PBEsol run on IrAl3 (P6_3/mmc), iridium atoms randomly occupying aluminum lattice sites, c = 6.2/100 per lattice site, or 8% relative to Al sites only (remark: the perfect host distorts too; many defects may have changed form on relaxing) finished: typical d_NN(Ir–Ir) = 2.90 Å, typical separation of Ir from its nearest Al neighbour = 2.44 Å, typical d_NN(Al–Al) = 2.70 Å